Computed values

According to optB88-vdW, a neutral Mg self-interstitial (Mgᵢ) in Mg₂Cd₃Zn₃O₈ (Pm, monoclinic) (32-site supercell, all Δμ = 0 relative to the elemental phases) (remark: doubtful: it includes the strain energy of another functional's geometry) has a formation energy of -0.60 eV.

At the HSE06 level, a neutral O vacancy (VO) (4-fold site) in NaUO₄ (R3̄m, rhombohedral) (24-site supercell, all Δμ = 0 relative to the elemental phases) (remark: doubtful: it includes the strain energy of another functional's geometry) shows a formation energy of -1.60 eV.

At the LDA level, a neutral In vacancy (VIn) in AgIn₂Ga₉ (P4/mmm, tetragonal) (24-site supercell, all Δμ = 0 relative to the elemental phases) (remark: doubtful: it includes the strain energy of another functional's geometry) shows a formation energy of 0.78 eV.

At the r2SCAN level, a neutral H interstitial (Hᵢ) in Cd₅HgSSe₅ (R3, rhombohedral) (24-site supercell, all Δμ = 0 relative to the elemental phases) shows a formation energy of 1.59 eV.